Calculated properties

ωB97M-V/SMD//B3LYP-D4 with no outer waters run on aqueous conversion of [Sc(H2O)7]³⁺ (capped octahedral, singlet) to [Sc(H2O)8]³⁺ (square antiprismatic, singlet), water in the balanced reaction taken as liquid (remark: not checked against measurements) finished: standard free energy change ΔG° at 25 °C = 6.5 kJ/mol
harmonic transition-state theory on optB88-vdW//rev-vdW-DF2 run on Al(CH3CH(CH2)CH3)F2* → AlF2* + CH3CH(CH2)CH3* on the Al-terminated RuAl(100) surface (remark: the same calculation in rev-vdW-DF2 missed its lab check on barriers) finished: log10 of the forward rate constant in s⁻¹ at 200 °C = 1.9, log10 of the forward rate constant in s⁻¹ at 300 °C = 3.9, log10 of the forward rate constant in s⁻¹ at 400 °C = 5.3, log10 of the reverse reaction rate per site in s⁻¹ at unit coverages and 300 °C = 9.3, log10 of the reaction probability per gas-surface collision at 300 °C = 0.0
optB86b-vdW on r2SCAN geometries run on TiB2 [#191], vacancy-mediated ruthenium diffusion, occupying the Ti lattice site, associated with a missing Ti atom (remark: not checked against measurements; activation energies built on it missed their lab check) finished: barrier to migration parallel to the (001) plane = 5.68 eV, upper limit on the migration energy for diffusion in all three dimensions = 8.86 eV, energy of the highest solute–vacancy exchange transition state above the lowest-energy solute–vacancy pair = 5.42 eV
r2SCAN molecular dynamics run on initially adsorbate-free W(110) slab with Cl added at an areal density of 4.7 nm⁻², recoil ejection of WCl from the surface, kick along the outward normal to the group WCl as a whole with ligands that it shared with its neighbours, which has 10 W-W, 1 W-Cl and 2 Cl-W bonds to the surface and whose W lies 1.83 Å below the highest atom, 0.85 nm² cell at 0 K, one trajectory after a recoil of 13.84 eV finished: potential energy gain after 15.72 fs = 1.59 eV, potential energy gain after 32.84 fs = 3.67 eV, potential energy gain after 52 fs = 4.93 eV, potential energy gain after 69.56 fs = 6.60 eV, potential energy gain after 95.32 fs = 8.07 eV, potential energy gain after 124.28 fs = 9.40 eV
B3LYP-D4/C-PCM run on first TS of the aqueous Ge(OH)3-OGe(OH)3 + HBr reaction (Ge-O bond breaking, cluster model of GeO2), 3 further explicit waters, etchant at 1 mol/L, its parts already together, associative path; at this point: Ge-Br forms finished: length of the Ge–O bond to the leaving group = 1.806 Å, unsigned wavenumber of the imaginary mode = 42 1/cm, interatomic distance r(Ge-Br) for the developing bond = 3.056 Å, attack angle relative to the bond to the leaving group = 179 deg
PBEsol + Boltzmann transport run on Al-terminated θ-CuAl2(110) with 16.0 O atoms per nm², deposited at random and annealed, mean of 2 samples, cut with its top layer 1.35 Å above the next (Al) layer, termination variant 1, 163 Å² surface cell (remark: the same calculation in r2SCAN missed its lab check on pure metals) finished: non-specularity 1 − p of electron scattering (0 if specular) = 0.702, resistivity increase due to surface scattering times film thickness, per surface, for thick films, averaged over the direction of current flow = 8.77 μΩ cm nm, Δρ·d per surface, thick-film limit, I ∥ [001] = 8.49 μΩ cm nm, Δρ·d per surface, thick-film limit, I ∥ [1-10] = 9.03 μΩ cm nm
r2SCAN on HSE06 geometries run on c-Si, germanium–carbon complex (Ge_{Si}–C_{i}), charge +1, spin 1/2, about Cs symmetry, nucleus: Ge with 4 Si at 2.41 to 2.50 Å, part of the defect, 3.81 Å from the atom with the most spin (remark: sensitive to the k-mesh) finished: Voronoi atomic spin population ρ = 0.000 electrons
DFT-r2SCAN run on substitutional nitrogen impurity (N_O) in amorphous In-Ga-Zn-O of composition In:Ga:Zn = 1:1:2, site: O, original bonds: O–Ga 1.79 Å, O–Ga 1.85 Å, O–Zn 1.94 Å (remark: a learned potential made the glass; not checked against measurements, and a related check on crystals missed; a single hole may be bound too weakly; one site in one model) finished: (0/+) donor level below the conduction band = 0.57 eV, (−/0) acceptor level below the conduction band = 0.78 eV, (0/+) donor level above the valence band = 0.78 eV, (−/0) acceptor level above the valence band = 0.57 eV
DFT-PBEsol run on Pbca-ZrO2 (antipolar orthorhombic polymorph), epitaxially strained to the (001) plane of the polar phase at +3% biaxial strain, in its own lowest-energy orientation (remark: not checked against measurements) finished: smallest pseudocubic lattice constant = 4.894 Å, intermediate pseudo-cubic cell parameter = 5.202 Å, longest edge of the pseudocubic cell = 5.415 Å
DFT-HSE06 run on quartz (SiO2) [#154], arsenic–vacancy complex (As_{Si}–V_{Si}), charge 0, spin 1/2, about C1 symmetry, nucleus: O with 1 O at 1.33 Å, part of the defect and with the most spin finished: smallest-magnitude principal value of the ¹⁷O hyperfine tensor = 76.0 MHz, ¹⁷O HFC principal value A_ii (second largest in magnitude) = 77.5 MHz, oxygen-17 hyperfine interaction tensor eigenvalue farthest from zero = -289 MHz, core correction A_1c to the ¹⁷O Fermi-contact hyperfine coupling = 101 MHz
ωB97M-V//ωB97X-D3(BJ) run on gaseous MoOCl2(py), name: dichlorooxo(pyridine)molybdenum (remark: not checked against measurements; a ground state's spin is unsure) finished: IP_ad = 7.14 eV
rev-vdW-DF2//r2SCAN+rVV10 run on Mo (bulk) [Im-3m], etch reaction Mo(s) + 4 CO(g) → Mo(CO)4(g) (remark: only r2SCAN+rVV10 has a lab check's verdict) finished: energy of the overall reaction per atom removed = -1.51 eV
RPBE run on L12 NbRu3 (remark: not checked against measurements) finished: Sharvin conductance per unit area through the (001) plane = 1.50 ×10¹⁵ S/m², Sharvin conductance per unit area through the (110) plane = 1.49 ×10¹⁵ S/m², Sharvin conductance per unit area through the (111) plane = 1.52 ×10¹⁵ S/m², orientation-averaged ballistic conductance per unit area = 1.51 ×10¹⁵ S/m²
r2SCAN+rVV10 run on O/Ge(100), coverage 1.6 O nm⁻², adsorbed on the clean p(2×2) buckled-dimer reconstruction, reaction H2O(g) → O(surface) + H2(g), lateral cell area of 1.28 nm² (remark: this method missed its lab check on metals; a rebuilt layer, which a real surface needn't reach) finished: average ΔE of reaction over the coverage range from zero to the present coverage = -0.10 eV
DFT-HSE06 run on interstitial H near the a-HfO2/a-InGa3Zn2O8 interface, on the a-InGa3Zn2O8 side, 3.3 Å from interface 2, bonds to O: 1 at charge +1, 1 at charge -1 (remark: one site in one model; includes a wider rearrangement of the stack; the H stays a proton, with its electrons on the stack's own atoms; not converged with the cell's size; a charge may be bound only by the small cell; its depth differs with its charge; this method missed its lab check) finished: effective correlation energy U for defect charge q = 0 = -1.33 eV
DFT-r2SCAN run on Ta [#229], substitutional cobalt (Co_{Ta}) (remark: the same calculation in PBEsol missed its lab check) finished: trace of the relaxation volume tensor = -7.1 Å3, formation energy sensitivity to equibiaxial tensile strain in the (110) plane, ∂E_form/∂ε = 86 meV/%, formation energy change per unit tensile strain under [100] uniaxial stress = 22 meV/%